Simulation summary

tetragonal AlZn<sub>7</sub>Eu<sub>2</sub> (P-4m2), +1% uniaxial strain parallel to [110] by hybrid DFT (HSE06) -> average volume per atom 20.5 Å3/atom